Calculated properties

MgPdCd(21-30) surface (P63/mmc)
functional: DFT-r2SCAN
remark: perhaps lowered by a distortion
surface energy: 1.01 J/m²

Mn8FeNi9Al18(10-1) surface (C2/m)
functional: DFT-r2SCAN
surface energy: 1.93 J/m²

Si3As4 (P-43m), (100) surface
functional: r2SCAN+rVV10
surface energy: 0.80 J/m²

Cs3ZnBr5(100) surface (I4/mcm)
functional: r2SCAN+rVV10
surface energy: 0.20 J/m²

ThFe2SiC(112) surface (Cmcm), NM calculation
functional: DFT-PBEsol
surface energy: 1.94 J/m²

Fe4Zn5(411) surface (I4/mmm)
functional: DFT-r2SCAN
surface energy: 1.67 J/m²

Nb3Pd(321) surface (Pm-3n)
functional: DFT-r2SCAN
surface energy: 2.48 J/m²

TiTcGa(105) surface (I4mm)
functional: DFT-r2SCAN
remark: may be polar
surface energy: 2.28 J/m²

MnCo8(211) surface (I4/mmm)
functional: DFT-r2SCAN
surface energy: 2.58 J/m²

Sc4In2O9 (P-3c1), (01-13) surface
functional: DFT-r2SCAN
surface energy: 1.52 J/m²

CdSb2(411) surface (I4122)
functional: r2SCAN+rVV10
surface energy: 0.56 J/m²

CeCo2Si2 (I4/mmm), (103) surface
functional: DFT-r2SCAN
surface energy: 1.61 J/m²